Simulation summary

* barium bismuth niobium oxide (Ba2BiNbO6) [C2/m, No. 12]: MACE-MPA-0+D3(BJ) (machine-learned potential) (remark: without LO-TO splitting) maximum zone-center phonon frequency (no LO-TO splitting) 721 cm⁻¹
* ordered AlAs0.25Sb0.75 [P3m1, No. 156]: DFT (PBEsol) (remark: without LO-TO splitting) maximum zone-center phonon frequency (no LO-TO splitting) 351 cm⁻¹